{"compound": "OsP₂(101)/Sr₃Sn₂O₇(100) junction", "method": "r2SCAN+rVV10", "ideal work of separation (W_sep) [J/m2]": 0.898, "shortest interatomic distance across the interface [Å]": 1.78, "interface dipole potential step ΔV [eV]": 3.90}
{"compound": "Ni₃S₂(101̄1)/ZnAl₂O₄(100) junction", "method": "r2SCAN+rVV10", "shortest interatomic distance across the interface [Å]": 1.90, "interface dipole potential step ΔV [eV]": -0.836}
{"compound": "P63mc MgTe(10-10) on Fm-3m CaF2(111)", "method": "r2SCAN+rVV10 with HSE06 band edges", "valence band offset (film relative to the substrate) [eV]": 4.70, "conduction band offset (film relative to the substrate) [eV]": -1.68}
{"compound": "film of SrSn(010) on ZrMo₂O₈(001)", "method": "r2SCAN+rVV10 with HSE06 band edges", "remark": "this method failed a lab check: a barrier's change between two metals on one substrate", "φBn [eV]": 0.399, "φBp [eV]": 3.93}
{"compound": "Ta₂B(101)/NiAs(101̄1) junction", "method": "r2SCAN+rVV10", "ideal work of separation (W_sep) [J/m2]": 4.37, "shortest interatomic distance across the interface [Å]": 1.95, "CPD [eV]": -1.04}
{"compound": "P63/mmc C(0001) on Pm-3m RbCaF3(100)", "method": "r2SCAN+rVV10", "remark": "this method failed a lab check: work of separation", "ideal work of separation (W_sep) [J/m2]": 0.312}
{"compound": "Ag₂ZnSnS₄(001) with an AlGaAs₂(001) [zincblende (100)] overlayer", "method": "r2SCAN+rVV10 with HSE06 band edges", "valence band offset (film relative to the substrate) [eV]": 1.08, "conduction band offset (film relative to the substrate) [eV]": 1.51}
{"compound": "interface of InₓGa₁₋ₓSb (x = 0.5) with In₀.₃₇₅Al₀.₆₂₅As₀.₇₅Sb₀.₂₅, (001) orientation, at the in-plane lattice constant of GaSb", "method": "HSE06 + spin-orbit coupling", "conduction band offset (second layer relative to the first layer) [eV]": 0.0118, "valence band offset (first layer relative to the second layer) [eV]": 0.674, "calculated bandgap of the first layer [eV]": 0.328, "calculated bandgap of the second layer [eV]": 1.01}
{"compound": "Fm-3m CaF2(111) on P-3m1 La2O3(01-11), fit 2", "method": "r2SCAN+rVV10", "ideal work of separation (W_sep) [J/m2]": 0.985, "shortest interatomic distance across the interface [Å]": 2.28, "interface dipole potential step ΔV [eV]": 0.0329}
{"compound": "YTaO₄(001) with a Rh₂O₃(100) overlayer", "method": "r2SCAN+rVV10 with HSE06 band edges", "valence band offset (film relative to the substrate) [eV]": 2.06, "conduction band offset (film relative to the substrate) [eV]": -1.01}
{"compound": "CdPo", "space_group": "F4̄3m, No. 216", "method": "r2SCAN+rVV10", "net magnetization [μB/atom]": 0.00}
{"compound": "Ca₂Sn(100)/NaMgAs(001) junction", "method": "r2SCAN+rVV10", "ideal work of separation (W_sep) [J/m2]": 0.878, "shortest interatomic distance across the interface [Å]": 2.93, "interface dipole potential step ΔV [eV]": 0.656}